At the r2SCAN meta-GGA level, the monoclinic TiV$_4$Cr(010) surface (space group C2/m) (10.4 Å thick layer) shows a surface energy of 2.47 J/m².
According to DFT-LDA, the trigonal Ag$_5$Cu(10$\bar{1}$0) surface (space group P$\bar{3}$m1) (12.3 Å thick layer) (remark: doubtful: it includes the strain energy of another functional's geometry) has a surface energy of 1.26 J/m².